Formula  Symmetry  Method  Result  experiment
V2CdO4  I4_1/a  r2SCAN+U  density 5.59 g/cm3; energy relative to the most stable decomposition products -25 meV/atom  V2CdO4 (Fd-3m): density = 5500 kg/m³
TaCsB2O6  Pmn2_1  r2SCAN+rVV10  density 4.98 g/cm3; energy relative to the most stable decomposition products -20 meV/atom; atomization energy per atom 6.70 eV per atom  -
theophrastite (NiO2H2)  -  r2SCAN+rVV10  density 4.11 g/cm3; atomization energy per atom 4.18 eV per atom  density = 3.948 g/cm³ (β)
VSi2  I4/mmm  r2SCAN  density 4.72 g/cm3; energy relative to the most stable decomposition products 74 meV/atom; atomization energy per atom 5.06 eV per atom; electronic density of states at the Fermi level N(E_F) 0.38 per eV per atom  VSi2 (CrSi2 type, P6222): density = 4.71 g/cm³ (X-ray density)
TiNa2TeO6  R-3  r2SCAN  density 4.80 g/cm3; energy relative to the most stable decomposition products 23 meV/atom; atomization energy per atom 4.72 eV per atom  -
ThCeN3  R-3m  r2SCAN  density 8.73 g/cm3; atomization energy per atom 6.31 eV per atom  -
Ir5WP  P4/mmm  r2SCAN  density 19.32 g/cm3; energy relative to the most stable decomposition products 10 meV/atom; atomization energy per atom 7.11 eV per atom; electronic density of states at the Fermi level N(E_F) 0.50 per eV per atom  -
CrNiMg5LiO8  Immm  r2SCAN+rVV10  density 4.25 g/cm3; energy relative to the most stable decomposition products 43 meV/atom; atomization energy per atom 5.26 eV per atom  -
LiCo2CrO4  C2/c  r2SCAN+U  density 5.46 g/cm3; energy relative to the most stable decomposition products 37 meV/atom  -
RbBF4  R3m  r2SCAN  density 3.06 g/cm3; energy relative to the most stable decomposition products 23 meV/atom; atomization energy per atom 4.97 eV per atom  -
Ru2SrGe2  I4/mmm  r2SCAN  density 7.50 g/cm3; atomization energy per atom 4.98 eV per atom; electronic density of states at the Fermi level N(E_F) 0.36 per eV per atom  -
MgSe  P4_2/mnm  r2SCAN  density 3.13 g/cm3; energy relative to the most stable decomposition products 30 meV/atom; atomization energy per atom 3.56 eV per atom  MgSe (phase not stated): density = 4.21 g/cm³, cohesive energy = 662 kJ/mol (heats of formation)
Be4P2O5F8  C2  PBE  density 1.40 g/cm3; energy relative to the most stable decomposition products -9 meV/atom; atomization energy per atom 5.28 eV per atom  -
Co2O5P  I4_1/amd  r2SCAN+U  density 4.38 g/cm3; energy relative to the most stable decomposition products 42 meV/atom; electronic density of states at the Fermi level N(E_F) 0.12 per eV per atom  -
FeLi3O4  Pmn2_1  r2SCAN+U  density 2.84 g/cm3; energy relative to the most stable decomposition products 119 meV/atom  -
ScZr2V2F15  R3c  r2SCAN+U  density 3.13 g/cm3  -
MnLa2PbO6  Fm-3m  r2SCAN+U  density 7.56 g/cm3; electronic density of states at the Fermi level N(E_F) 0.14 per eV per atom  -
Mn2CaO4  P2_1/m  r2SCAN+U+rVV10  density 4.17 g/cm3  Mn2CaO4 (marokite, Pbcm): density = 4.64 g/cm³ (measured specific gravity)
Cs2TlMoF6  Fm-3m  r2SCAN+U  density 5.40 g/cm3; energy relative to the most stable decomposition products -24 meV/atom  density = 5.32 g/cm³ (elpasolite, powder)
CuScSi  P-62m  r2SCAN  density 4.90 g/cm3; energy relative to the most stable decomposition products -46 meV/atom; atomization energy per atom 4.89 eV per atom; electronic density of states at the Fermi level N(E_F) 0.16 per eV per atom  density = 4.85 g/cm³ (Fe2P type, X-ray density, X-ray powder diffraction)
Li2MgF4  R-3m  r2SCAN+rVV10  density 2.44 g/cm3; energy relative to the most stable decomposition products 159 meV/atom; atomization energy per atom 4.56 eV per atom  -
CrFr3O4F  I4/mcm  r2SCAN  density 6.34 g/cm3; energy relative to the most stable decomposition products -6 meV/atom  -
MnInO3  Cc  r2SCAN  density 6.41 g/cm3; atomization energy per atom 4.74 eV per atom; electronic density of states at the Fermi level N(E_F) 0.05 per eV per atom  -
Al2BaSi2  Pnma  r2SCAN  density 3.51 g/cm3; energy relative to the most stable decomposition products -88 meV/atom; atomization energy per atom 4.08 eV per atom; electronic density of states at the Fermi level N(E_F) 0.071 per eV per atom  -
LaPdH3  P-6m2  r2SCAN  density 5.89 g/cm3; atomization energy per atom 3.51 eV per atom  -
LiMoS2  P-1  r2SCAN  density 4.50 g/cm3; energy relative to the most stable decomposition products 12 meV/atom; atomization energy per atom 4.42 eV per atom  -
Cu3Se2S6  R-3  r2SCAN+rVV10  density 4.51 g/cm3; atomization energy per atom 3.36 eV per atom; electronic density of states at the Fermi level N(E_F) 0.698 per eV per atom  -
Ga2Mn6HfGe4  P6/mmm  PBE  density 8.46 g/cm3; energy relative to the most stable decomposition products 12 meV/atom; atomization energy per atom 4.08 eV per atom; electronic density of states at the Fermi level N(E_F) 0.50 per eV per atom  -
Ra2RbSbBr2  P-3m1  r2SCAN+rVV10  density 5.19 g/cm3; energy relative to the most stable decomposition products 27 meV/atom; atomization energy per atom 3.43 eV per atom  -
SnLi  Fd-3m  r2SCAN  density 4.52 g/cm3; atomization energy per atom 2.57 eV per atom; electronic density of states at the Fermi level N(E_F) 0.30 per eV per atom  -
CoCl3O6  P2_1/m  r2SCAN+U  density 2.51 g/cm3; energy relative to the most stable decomposition products 59 meV/atom  -
PtLaGe  Pnma  r2SCAN  density 10.31 g/cm3; energy relative to the most stable decomposition products 62 meV/atom; atomization energy per atom 5.64 eV per atom; electronic density of states at the Fermi level N(E_F) 0.76 per eV per atom  -